| compound | system | theory | remark | result |
|---|---|---|---|---|
| freestanding AlN thin film with (10-10) orientation and 6 cation layers derived from the wurtzite structure (P63mc) | 3x2 cell, bare film, Sc-doped at 1 Al sites, cell area 92 Å², dopants in the 2nd cation layer | r2SCAN+rVV10 | not checked against measurements | mean bond-vector displacement upon doping in cation plane 1 from the face nearest the dopants 0.06 Å; mean bond-vector displacement upon doping in cation plane 2 from the face nearest the dopants 0.05 Å; mean bond-vector displacement upon doping in cation plane 3 from the face nearest the dopants 0.02 Å; mean bond-vector displacement upon doping in cation plane 4 from the face nearest the dopants 0.00 Å; mean bond-vector displacement upon doping in cation plane 5 from the face nearest the dopants 0.00 Å; mean bond-vector displacement upon doping in cation plane 6 from the face nearest the dopants 0.00 Å |
| free-standing (001) slab of polar orthorhombic (Pca21) HfO<sub>2</sub> with 6 cation layers | polar axis c, 1×2 cell, 2 OH⁻ on the positive face and 2 H⁺ on the negative face, doped with 1 Si for Hf per 52 Å² cell, dopants in the middle layers | r2SCAN+rVV10 | not checked against measurements | dopant-induced mean bond-vector change of cation layer 1 (layers counted from the polarization's positive face) 0.05 Å; dopant-induced mean bond-vector change of cation layer 2 (layers counted from the polarization's positive face) 0.07 Å; dopant-induced mean bond-vector change of cation layer 3 (layers counted from the polarization's positive face) 0.24 Å; dopant-induced mean bond-vector change of cation layer 4 (layers counted from the polarization's positive face) 0.33 Å; dopant-induced mean bond-vector change of cation layer 5 (layers counted from the polarization's positive face) 0.14 Å; dopant-induced mean bond-vector change of cation layer 6 (layers counted from the polarization's positive face) 0.08 Å |
| free-standing (-111) slab of monoclinic (P21/c) HfO<sub>2</sub> with 6 cation layers | 2 H<sub>2</sub>O on each face, 2 Gd_Hf + 1 V_O per 44 Å² cell, dopants mid-film | r2SCAN+rVV10 | not checked against measurements | layer-resolved mean bond-vector change on doping, cation layer 1 from either surface, face-averaged 0.07 Å; layer-resolved mean bond-vector change on doping, cation layer 2 from either surface, face-averaged 0.12 Å; layer-resolved mean bond-vector change on doping, cation layer 3 from either surface, face-averaged 0.29 Å |
| a free-standing (001) film of 6 cation layers cut from polar orthorhombic (Pca21) Hf0.5Zr0.5O2 | polar axis c, Hf and Zr in alternate planes, 1×2 cell, with 2 × (OH⁻ added on the positive face and H⁺ added on the negative face), doped with 2 In for Hf and 1 O vacancy per 53 Å² cell, dopants in the outermost cation layer at the polarization's negative face | r2SCAN+rVV10 | not checked against measurements; includes a lasting rearrangement of the host | dopant-induced mean bond-vector change of cation layer 1 (layers counted from the polarization's positive face) 0.00 Å; dopant-induced mean bond-vector change of cation layer 2 (layers counted from the polarization's positive face) 0.01 Å; dopant-induced mean bond-vector change of cation layer 3 (layers counted from the polarization's positive face) 0.02 Å; dopant-induced mean bond-vector change of cation layer 4 (layers counted from the polarization's positive face) 0.06 Å; dopant-induced mean bond-vector change of cation layer 5 (layers counted from the polarization's positive face) 0.21 Å; dopant-induced mean bond-vector change of cation layer 6 (layers counted from the polarization's positive face) 0.67 Å |